Calculated properties

At the r²SCAN level, Pd on the Co site in Mn$_{2}$CoGa (space group F-43m) (1 out of 8) shows an electronic DOS in a window of about ±0.4 eV centered on the Fermi energy of 0.363 states/eV per atom, a spin polarization around the Fermi energy of 9.82 %, a net μ$_{spin}$ per cell of 65 μ_B and a largest atomic spin magnetic moment of 3.762 μ_B. According to HSE06, La on the Sc site (8-fold site) in Sc$_{4}$IrPt$_{2}$Zn (space group R-3m) (1 out of 16) has an electronic DOS in a window of about ±0.4 eV centered on the Fermi energy of 0.393 states/eV per atom. According to optB88-vdW, a neutral Sn-on-Ag antisite in Au2AgIn2Sn (space group P-4m2) (24-atom cell) (remark: doubtful) has an electronic DOS in a window of about ±0.4 eV centered on the Fermi energy of 0.328 states/eV per atom. According to BEEF-vdW, a neutral C vacancy (site 3 of 3) in Nb2Ti3C5 (space group R-3m) (40-atom cell) has an electronic DOS in a window of about ±0.4 eV centered on the Fermi energy of 0.312 states/eV per atom. At the r²SCAN level, Ni substituting for Ru (site 1 of 2) in TiTaRu2 (space group Cmmm) (1 in 12) shows an electronic DOS in a window of about ±0.4 eV centered on the Fermi energy of 0.683 states/eV per atom. According to GGA-PBEsol, As on the P site in LiEuPSe$_{4}$ (space group Ama2) (doped with 25% arsenic) has an electronic DOS in a window of about ±0.4 eV centered on the Fermi energy of 1.309 states/eV per atom, a spin polarization around the Fermi energy of 93.88 %, a net μ$_{spin}$ per cell of 27.45 μ_B and a largest atomic spin magnetic moment of 6.748 μ_B. At the r²SCAN level, Ta substituting for Nb in NbB3 (space group C2/c) (8.33% Ta) shows an electronic DOS in a window of about ±0.4 eV centered on the Fermi energy of 0.231 states/eV per atom. At the HSE06 level, MoNiP (space group P-62m) shows an electronic DOS in a window of about ±0.4 eV centered on the Fermi energy of 0.477 states/eV per atom. At the HSE03 level, Zr on the Nb site (15-fold site) in Nb$_{6}$Zn$_{7}$ (space group R-3m) (1 out of 24) shows an electronic DOS in a window of about ±0.4 eV centered on the Fermi energy of 0.515 states/eV per atom. According to r²SCAN, TaIrCu$_{4}$ (space group F-43m) has an electronic DOS in a window of about ±0.4 eV centered on the Fermi energy of 0.331 states/eV per atom. According to r²SCAN, Sc on the Zr site in HfZrCu$_{2}$Sn$_{4}$ (space group P4mm) (1 out of 4) has an electronic DOS in a window of about ±0.4 eV centered on the Fermi energy of 0.403 states/eV per atom. According to r²SCAN, Au on the Co site in Heusler MnCo$_{2}$Si (1 out of 16) has an electronic DOS in a window of about ±0.4 eV centered on the Fermi energy of 0.247 states/eV per atom, a spin polarization around the Fermi energy of 91.17 %, a net μ$_{spin}$ per cell of 42 μ_B and a largest atomic spin magnetic moment of 3.300 μ_B. At the GGA-PBEsol level, Sn substituting for Ga (site 2 of 3) in Sr2Ga3Al (space group P-6m2) (1 in 12) shows an electronic DOS in a window of about ±0.4 eV centered on the Fermi energy of 0.459 states/eV per atom. According to r2SCAN+SOC, Cu on the Ru site in Ru$_{3}$Pt (space group P6$_{3}$/mmc) (1 out of 18) has an electronic DOS in a window of about ±0.4 eV centered on the Fermi energy of 1.052 states/eV per atom. At the HISS level, neutral antisite Pd on the Sc sublattice in Sc$_{2}$Pd$_{8}$Te (space group P4/mmm) (periodic cell with 33 atoms) shows an electronic DOS in a window of about ±0.4 eV centered on the Fermi energy of 0.290 states/eV per atom. According to r²SCAN, a neutral Ni vacancy in PtPdNi2 (space group P4/mmm) (32-atom cell) has an electronic DOS in a window of about ±0.4 eV centered on the Fermi energy of 1.099 states/eV per atom, a spin polarization around the Fermi energy of -61.68 % and a largest atomic spin magnetic moment of 0.957 μ_B. According to HSEsol, Ca$_{4}$Pt$_{3}$ (space group R-3m) has an electronic DOS in a window of about ±0.4 eV centered on the Fermi energy of 0.292 states/eV per atom. According to GGA-PBEsol, Hf$_{2}$NbZr$_{3}$GeSi$_{2}$ (space group Amm2) has an electronic DOS in a window of about ±0.4 eV centered on the Fermi energy of 0.494 states/eV per atom and a largest normal-mode wavenumber at the simulation cell's Brillouin-zone center of 366.6 cm-1. According to GFN1-xTB (tight binding), SiGe$_{35}$C$_{4}$ (space group R3m) has an electronic DOS in a window of about ±0.4 eV centered on the Fermi energy of 0.133 states/eV per atom. According to HSE06, ZrTiZnGa (space group I-4m2) has an electronic DOS in a window of about ±0.4 eV centered on the Fermi energy of 0.602 states/eV per atom. At the r2SCAN+SOC level, LaScAl$_{2}$ (space group Fm-3m) shows an electronic DOS in a window of about ±0.4 eV centered on the Fermi energy of 0.450 states/eV per atom. At the r²SCAN level, PtPd2Ni5 (space group Pmm2) shows an electronic DOS in a window of about ±0.4 eV centered on the Fermi energy of 1.130 states/eV per atom, a spin polarization around the Fermi energy of -72.17 % and a largest atomic spin magnetic moment of 0.931 μ_B. According to TM, the neutral Pt vacancy in Pt$_{2}$AuCu$_{5}$ (space group I4/mmm) (periodic cell with 32 atoms) has an electronic DOS in a window of about ±0.4 eV centered on the Fermi energy of 0.401 states/eV per atom. At the GGA-PBEsol level, Sr substituting for Mg (4-fold site) in Mg2Mo3O8 (space group P63mc) (1 in 4) (remark: doubtful: this method may have relaxed the cell to another structure than the given one) shows an electronic DOS in a window of about ±0.4 eV centered on the Fermi energy of 0.096 states/eV per atom. According to r2SCAN+rVV10, Au on the Ni site in HfCoNiSi$_{3}$ (space group R3m) (1 out of 4) has an electronic DOS in a window of about ±0.4 eV centered on the Fermi energy of 0.356 states/eV per atom. According to TM, the neutral Sr vacancy in SrTiPd$_{6}$ (space group P4/mmm) (periodic cell with 32 atoms) has an electronic DOS in a window of about ±0.4 eV centered on the Fermi energy of 0.737 states/eV per atom. At the HSE06 level, Sr$_{2}$ZrAlO$_{6}$ (space group Fm-3m) shows an electronic DOS in a window of about ±0.4 eV centered on the Fermi energy of 0.363 states/eV per atom. At the GGA-PBEsol level, Ti$_{2}$Se$_{3}$ (space group R-3) shows an electronic DOS in a window of about ±0.4 eV centered on the Fermi energy of 0.641 states/eV per atom. According to SOGGA, hexagonal zirconium monoxide has an electronic DOS in a window of about ±0.4 eV centered on the Fermi energy of 0.111 states/eV per atom. According to r²SCAN, a two-dimensional structure of RuTlOCl$_{4}$ has an electronic DOS in a window of about ±0.4 eV centered on the Fermi energy of 0.429 states/eV per atom. According to optB88-vdW, Nb on the Te site (site 2 of 2) in Ag$_{2}$Te$_{2}$O$_{7}$ (space group Imma) (1 out of 8) has an electronic DOS in a window of about ±0.4 eV centered on the Fermi energy of 0.331 states/eV per atom. At the GGA-PBEsol level, O on the S site (site 1 of 2) in Sc$_{6}$Ge$_{2}$PS$_{3}$ (space group P-1) (1 out of 9) shows an electronic DOS in a window of about ±0.4 eV centered on the Fermi energy of 0.306 states/eV per atom.